{"compound": "Ti(NH)I2* on N/Ti-terminated TiN(100)", "method": "rev-vdW-DF2", "intra-adsorbate N–H bond length [angstrom]": 1.02}
{"compound": "GeCl4 adsorbed on the clean, buckled-dimer Ge(100)-p(2×2) surface", "system": "coverage 0.78 per nm², intact", "method": "r2SCAN+rVV10", "remark": "at best metastable, as a reacted form is lower in r2SCAN+rVV10", "surface distortion energy [eV]": 0.01, "adsorbate strain energy (distortion/interaction analysis) [eV]": 0.01, "interaction energy between the distorted adsorbate and distorted surface [eV]": -0.49, "E_ads,nl (nonlocal dispersion part of the adsorption energy) [eV]": -0.33, "ΔZPVE upon adsorption [eV]": 0.01, "highest adsorbate harmonic frequency [cm-1]": 451}
{"compound": "the reaction hfac* → CHC(CF3)O* + CF3CO* on Rh(111)", "system": "hfac: hexafluoroacetylacetonate", "method": "r2SCAN+rVV10//rev-vdW-DF2", "remark": "not checked against measurements; the slab's lower magnetic state isn't used", "ΔE_rxn (species adsorbed separately) [eV]": -0.02}
{"compound": "dried non-crystalline SiO2 featuring exposed, strained Si sites and free OH groups at an areal density of 1.4 nm⁻²", "system": "reaction Si2H6 → SiH2(SiH3)* + H* (opening one of the surface's Si-O bonds), 1.45 nm² cell, gas at 10 Pa", "method": "transition-state theory on HSE06-D3(BJ)//r2SCAN+rVV10", "remark": "r2SCAN+rVV10 missed its lab check on sticking probabilities; a lower, reacted state exists; one patch of a glass that a learned potential made; the slab has a lower form", "activation energy of the reaction from the adsorbed state, from the local Arrhenius slope at 250 °C [eV]": 0.42, "lg(k/s⁻¹) for the reaction starting from the adsorbed state, 250 °C": 6.7, "log10 of the backward rate constant (s⁻¹) at 250 °C": -3.1, "log10 of the site-normalised forward rate (s⁻¹) at 250 °C, reverse step neglected": 0.8}